| crystal | functional | remark | formation energy ΔE$_f$ with respect to solid aluminum and gaseous CH$_4$, NH$_3$ and H$_2$ [eV] |
|---|---|---|---|
| AlH2(N(CH3)3) adsorbed on Al-terminated γ-TiAl(110) | RPBE//rev-vdW-DF2 | the same calculation in rev-vdW-DF2 missed its lab check | 2.46 |